molybdenum mononitride [Pnma], V_N–C complex
functional: r²SCAN
remark: not checked against measurements
log10 of the vacancies per host atom needed to trap half of the C (100 °C): -60.0
log10 of the vacancies per host atom needed to trap half of the C (400 °C): -33.1
log10 of the vacancies per host atom needed to trap half of the C (800 °C): -20.6